compound	case	theory	remark	reaction energy without zero-point or thermal corrections [eV]	Gibbs free energy of reaction at 200 °C and 1 bar partial pressure of each gas [eV]	Gibbs free energy of reaction at 300 °C and 1 bar partial pressure of each gas [eV]	Gibbs free energy of reaction at 400 °C and 1 bar partial pressure of each gas [eV]
reaction Ru(cymene)(chd)(g) → Ru(s) + cymene(g) + C6H6(g) + H2(g)	chd: 1,3-cyclohexadiene, cymene: p-cymene	rev-vdW-DF2	this method missed its lab check, putting depositions too far uphill	-0.90	-2.62	-2.93	-3.24
the reaction MoOF4(g) + 3/16 chd(g) → Mo(s) + 1/8 CF4(g) + CF2O(g) + 3/2 HF(g)	chd: 1,3-cyclohexadiene	rev-vdW-DF2	this method missed its lab check, putting depositions too far uphill	3.10	2.14	1.94	1.75
net reaction TaBr5 (gas) + 5/3 NH3 (gas) ⟶ TaN (solid) + 1/3 N2 (gas) + 5 HBr (gas)	-	optB88-vdW//rev-vdW-DF2	this method missed its lab check, putting depositions too far uphill	2.90	0.78	0.46	0.14
the reaction Co(acac)2(g) + 0.6735 SiH(CH3)3(g) → Co(s) + 0.6735 Si(CH3)3(OC(CH3)(CHC(CH3)(O)))(g) + 0.9388 CHCCHCO(g) + 6/7 CO2(g) + 2.02 CH4(g)	acac: acetylacetonate	RPBE//rev-vdW-DF2	this method missed its lab check, putting depositions too far uphill	1.05	-1.40	-1.87	-2.33
reaction Ir(C2H4)2(acac)(g) + 7 NH3(g) → Ir(s) + 7 HCN(g) + 2 CO(g) + 29/2 H2(g)	acac: acetylacetonate	r²SCAN+rVV10//rev-vdW-DF2	this method missed its lab check, putting depositions too far uphill	19.61	6.32	4.26	2.16
the reaction Sc(acac)3(g) + 1/3 Si3H8(g) → ScSi(s) + 9/4 CH3C(O)CHCCH2(g) + 15/4 CO(g) + 61/12 H2(g)	acac: acetylacetonate	optB88-vdW//rev-vdW-DF2	this method missed its lab check, putting depositions too far uphill	14.63	6.46	5.02	3.59
reaction Ni(acac)2(g) + SiH3N(CH3)2(g) → NiSi(s) + 2 Hacac(g) + CH3NCH2(g) + H2(g)	Hacac: acetylacetone (enol), acac: acetylacetonate	RPBE//rev-vdW-DF2	this method missed its lab check, putting depositions too far uphill	-0.37	-1.90	-2.19	-2.47
the reaction 13/5 Ti5Si3(s) + SiCl4(g) → 11/5 Ti5Si4(s) + 2 TiCl2(s)	-	rev-vdW-DF2	not checked against measurements	-3.68	-2.50	-2.27	-2.05
reaction Cu(hfac)(vtms)(g) + 18/5 H2O(g) → Cu(s) + vtms(g) + 14/5 CO2(g) + 11/10 C2H2(g) + 6 HF(g)	hfac: hexafluoroacetylacetonate, vtms: vinyltrimethylsilane, SiC5H12	RPBE//rev-vdW-DF2	this method missed its lab check, putting depositions too far uphill	-0.80	-5.74	-6.68	-7.63
the reaction Ni(acac)2(g) + 6 (CH3)2NNH2(g) → Ni(s) + 3 C2H2(g) + 12 HCN(g) + 4 CO(g) + 22 H2(g)	acac: acetylacetonate	r²SCAN+rVV10//rev-vdW-DF2	this method missed its lab check, putting depositions too far uphill	35.12	6.27	1.51	-3.31
reaction 8 ZrCpCl3(g) + SiCl4(g) + 20/3 H2(g) → ZrSi(s) + 7 ZrCl4(g) + 20/3 C2H4(g) + 40/3 C2H2(g)	-	optB88-vdW//rev-vdW-DF2	this method missed its lab check, putting depositions too far uphill	34.24	23.53	21.40	19.29
reaction 11/8 Mo5Si3(s) + MoO2Cl2(g) → 21/8 Mo3Si(s) + SiO2(s) + 1/2 SiCl4(g)	-	RPBE//rev-vdW-DF2	this method missed its lab check, putting depositions too far uphill	-2.76	-2.00	-1.85	-1.71
the reaction ZrBr4(g) + 13/3 [Al(CH3)2Cl]2(g) → ZrAl3(s) + 13/3 Al(CH3)Cl2(g) + 4/3 AlBr3(g) + 13 CH3(g)	-	optB88-vdW//rev-vdW-DF2	this method missed its lab check, putting depositions too far uphill	29.52	18.75	16.81	14.89
the reaction WH2Cp2(g) + 20 O3(g) → W(s) + 10 CO2(g) + 6 H2(g) + 20 O2(g)	-	rev-vdW-DF2	this method missed its lab check, putting depositions too far uphill	-67.10	-77.39	-79.44	-81.45
reaction MoCl4(g) + 4 SiH3N(CH3)2(g) → MoSi2(s) + 4 CH3NCH2(g) + 2 SiCl2(g) + 8 H2(g)	-	optB88-vdW//rev-vdW-DF2	this method missed its lab check, putting depositions too far uphill	4.81	-1.51	-2.61	-3.72
the reaction 5 TiCpCl3(g) + 7 SiH3CH3(g) → Ti5Si3(s) + 5 CpH(g) + 7/2 C2H4(g) + 4 SiH3Cl(g) + 11 HCl(g)	-	RPBE//rev-vdW-DF2	this method missed its lab check, putting depositions too far uphill	19.48	11.62	10.13	8.65